Simulation summary

Ba3 Sn3 Zn2 (Cmcm) / r2SCAN / Zn-site Vzz 7.27 ×10²¹ V/m² / asymmetry parameter η of the Zn EFG tensor 0.03 / modulus of the zinc nuclear quadrupole coupling e²Qq/h 21.4 MHz / Zn NQR frequency ν_NQR (highest line) 6.43 MHz
CaNi2AsN (Cmcm) / r2SCAN / Ca-site Vzz 3.21 ×10²¹ V/m² / asymmetry parameter η of the Ca EFG tensor 0.40 / modulus of the calcium nuclear quadrupole coupling e²Qq/h 3.16 MHz / Ca NQR frequency ν_NQR (highest line) 0.667 MHz / Ni-site Vzz 2.90 ×10²¹ V/m² / asymmetry parameter η of the Ni EFG tensor 0.75
Ca1 Fe2 O14 P4 (P1̄) / r2SCAN+U / Ca-site Vzz 4.21 ×10²¹ V/m² / asymmetry parameter η of the Ca EFG tensor 0.62 / modulus of the calcium nuclear quadrupole coupling e²Qq/h 4.15 MHz / Ca NQR frequency ν_NQR (highest line) 0.854 MHz
Ag3 F12 Na4 Rb1 (Im3̄) / r2SCAN / Rb-site Vzz 0.00 ×10²¹ V/m² / Na-site Vzz 0.47 ×10²¹ V/m² / asymmetry parameter η of the Na EFG tensor 0.00 / modulus of the sodium nuclear quadrupole coupling e²Qq/h 1.19 MHz / Na NQR frequency ν_NQR (highest line) 0.594 MHz / Ag-site Vzz -9.61 ×10²¹ V/m²
C3 Ta2 Y2 (C2/m) / r2SCAN / Y-site Vzz -2.39 ×10²¹ V/m² / asymmetry parameter η of the Y EFG tensor 0.95 / Ta-site Vzz -40.7 ×10²¹ V/m² / asymmetry parameter η of the Ta EFG tensor 0.71 / modulus of the tantalum nuclear quadrupole coupling e²Qq/h 3119 MHz / Ta NQR frequency ν_NQR (highest line) 633 MHz
Y2Au3Al4Si (P-4m2) / r2SCAN / Y-site Vzz 4.55 ×10²¹ V/m² / asymmetry parameter η of the Y EFG tensor 0.46 / Si-site Vzz -3.99 ×10²¹ V/m² / asymmetry parameter η of the Si EFG tensor 0.00
Fe5 Ta4 Zn1 (P4/mmm) / r2SCAN / Zn-site Vzz -1.72 ×10²¹ V/m² / asymmetry parameter η of the Zn EFG tensor 0.00 / modulus of the zinc nuclear quadrupole coupling e²Qq/h 5.08 MHz / Zn NQR frequency ν_NQR (highest line) 1.52 MHz
Sc1 Sn1 Y1 (P4/nmm) / r2SCAN / Y-site Vzz -4.07 ×10²¹ V/m² / asymmetry parameter η of the Y EFG tensor 0.00 / Sc-site Vzz -1.96 ×10²¹ V/m² / asymmetry parameter η of the Sc EFG tensor 0.00 / modulus of the scandium nuclear quadrupole coupling e²Qq/h 10.4 MHz / Sc NQR frequency ν_NQR (highest line) 2.23 MHz
Ta2 V4 W5 (P1̄) / r2SCAN / Ta-site Vzz -9.21 ×10²¹ V/m² / asymmetry parameter η of the Ta EFG tensor 0.56 / modulus of the tantalum nuclear quadrupole coupling e²Qq/h 706 MHz / Ta NQR frequency ν_NQR (highest line) 146 MHz
H4 Li1 Mn1 O14 P4 (P1̄) / r2SCAN+U+rVV10 / Li-site Vzz -0.26 ×10²¹ V/m² / asymmetry parameter η of the Li EFG tensor 0.95 / modulus of the lithium nuclear quadrupole coupling e²Qq/h 0.255 MHz / Li NQR frequency ν_NQR (highest line) 0.145 MHz / Mn-site Vzz -2.15 ×10²¹ V/m² / asymmetry parameter η of the Mn EFG tensor 0.51
BaAu2ZnGa (I-4m2) / r2SCAN / Ba-site Vzz 3.30 ×10²¹ V/m² / asymmetry parameter η of the Ba EFG tensor 0.00 / modulus of the barium nuclear quadrupole coupling e²Qq/h 18.8 MHz / Ba NQR frequency ν_NQR (highest line) 9.42 MHz / Zn-site Vzz 2.62 ×10²¹ V/m² / asymmetry parameter η of the Zn EFG tensor 0.00
Na₂Ni(SeO₄)₂·2H₂O (P1̄) / r2SCAN+U / Na-site Vzz -0.91 ×10²¹ V/m² / asymmetry parameter η of the Na EFG tensor 0.66 / modulus of the sodium nuclear quadrupole coupling e²Qq/h 2.28 MHz / Na NQR frequency ν_NQR (highest line) 1.22 MHz / Ni-site Vzz -4.46 ×10²¹ V/m² / asymmetry parameter η of the Ni EFG tensor 0.25